{"compound": "BaSr3O4", "space_group": "Pm-3m", "system": "+2% biaxial strain in the (001) plane", "method": "DFT (r2SCAN)", "energy relative to the unstrained cell [meV/atom]": 7.761, "mean in-plane stress, positive in tension [GPa]": 3.223}
{"compound": "BC8 silicon", "system": "-0.5% biaxial strain in the (111) plane", "method": "LAK", "energy relative to the unstrained cell [meV/atom]": 0.662, "mean in-plane stress, positive in tension [GPa]": -1.080}
{"compound": "SnGe", "space_group": "F-43m", "system": "-0.75% biaxial strain in the (110) plane", "method": "PET-MAD-S 1.6 (machine-learned potential)", "energy relative to the unstrained cell [meV/atom]": 0.917, "mean in-plane stress, positive in tension [GPa]": -0.663}
{"compound": "CdZnIn4O8", "space_group": "R3m", "system": "+0.8% biaxial strain in the (0001) plane", "method": "MACE-MPA-0 (machine-learned potential)", "energy relative to the unstrained cell [meV/atom]": 1.278, "mean in-plane stress, positive in tension [GPa]": 1.834}